{"formula": "InAl₅Sb₂As₄", "sg": "Pmm2", "xc": "PBEsol", "formation energy [eV per atom]": -0.27}
{"formula": "Pb₂ZrSnO₆", "sg": "Cm", "xc": "r²SCAN", "formation energy [eV per atom]": -2.19}
{"formula": "TaNbAl6", "sg": "C2/m", "xc": "LDA", "remark": "doubtful: it includes the strain energy of another functional's geometry", "formation energy [eV per atom]": -0.39}
{"formula": "LuGdNi₈B₂", "sg": "P6/mmm", "xc": "PBE+U", "formation energy [eV per atom]": -0.50}
{"formula": "Sn₂Pb₃Si₃", "sg": "P3m1", "xc": "r²SCAN", "remark": "doubtful: it includes the strain energy of another functional's geometry", "formation energy [eV per atom]": 0.31}
{"formula": "Hg5SSe2Te2", "sg": "R3m", "xc": "r2SCAN+D3(BJ)", "formation energy [eV per atom]": -0.19}
{"formula": "Ti₂Mo₂C₃", "sg": "R3m", "xc": "PET-OMat-S (machine-learned potential)", "formation energy [eV per atom]": -0.37}
{"formula": "In₂O₃", "sg": "C2/m", "measured": "In2O3 (Ia-3): formation enthalpy = -221.3 kcal/mol (298 K)", "xc": "SevenNet-l3i5 (machine-learned potential)", "formation energy [eV per atom]": -1.51}